LDA gives intermetallic NiAgCu2Al6 (space group P3m1, no. 156) (remark: doubtful: it includes the strain energy of another functional's geometry) a formation energy from the elements of -0.25 eV atom⁻¹. HSE06 gives MgHg2S3 (space group Cmc21) a V/N of 24.8 A^3/atom. PET-OMAD-S (machine-learned potential) gives SrCaYAgSe4 (space group P2/m, no. 10) a formation energy from the elements of -1.59 eV atom⁻¹. PBEsol gives the (110) surface of ZrTi2Mn (space group P4/mmm) (6.4 Å film) a work function of 4.23 eV. HSE06 predicts that Cd substituting for Zn (site 2 of 2) in Zn3Sn2O7 (space group Cmc21) (1 in 12) has an a of 18.82 Å, a unit cell dimension b of 5.339 Å, a c-axis lattice parameter of 5.347 Å, an average distance from the dopant site to its 4 nearest neighbors of 2.190 Å and a lattice volume change on a per-atom basis of 0.964 %. LDA predicts that a substitutional Cu impurity at the Zn site in β-ZnMoO4 (1 in 4) has a calculated max. energy gap near EF of 0.805 eV and a calculated gap between the highest occupied and lowest unoccupied levels of 0.226 eV. When undoped ZnMoO4 (wolframite, P2/c) is measured, the band gap is 3.22 eV. r2SCAN+rVV10 predicts that a substitutional Fe impurity at the Mo site (next to 3 S and 3 Se) in WMo3S4Se4 (space group Imm2, no. 44) (1 in 6) has a net spin magnetisation per cell of 2 Bohr magnetons and a maximum spin magnetic moment on a single atom of 2.523 Bohr magnetons. HSE06 gives the (010) surface of InGa2P2Sb (space group Cm) (4.1 Å film) a calculated minimum direct energy gap of 2.394 eV. PBEsol+DMFT predicts that a neutral interstitial N atom in intermetallic YNb3Fe8 (space group P3m1, no. 156) (36-atom cell) has a largest lasting magnetic moment of any d shell in the paramagnetic regime of 1.248 Bohr magnetons and a maximum instantaneous local moment of a d shell of 2.177 Bohr magnetons. PBEsol gives neutral Hf on the In site (site 3 of 3) in intermetallic ScHf4In5 (space group P4/mmm, no. 123) (40-atom cell, from the pure elements) a formation energy of 0.27 eV. r²SCAN predicts that the neutral Al vacancy in intermetallic MgAg6Al (space group P4/mmm, no. 123) (32-atom cell) has a mean radial shift ⟨Δr⟩ of the defect's first neighbours (negative if inward) of -0.009 Å and a maximum change in position of a host atom of 0.013 Å. HSE06 predicts that the (101) surface of RhPdBi4 (space group P4/mmm) (3.9 Å film) has a work function of 4.29 eV. HSE06 gives neutral Ag on the Al site (5-fold site) in intermetallic BaAgAl3 (space group I4mm, no. 107) (25-atom cell) a density of states within about 0.4 eV of the Fermi energy of 0.355 states/eV per atom. HSE06 predicts that a nanosheet of ZrTeHI (remark: doubtful) has an IP of 4.74 eV. SOGGA predicts that Nb substituting for Sc in rock-salt ScS (space group Fm-3m) (1 in 16) (remark: doubtful) has a substitution energy of 2.63 eV. PBEsol gives a (001)-oriented surface of CsO4Br (space group I4_1/amd, no. 141) (7.4 Å film) a specific surface energy of 0.08 J m⁻².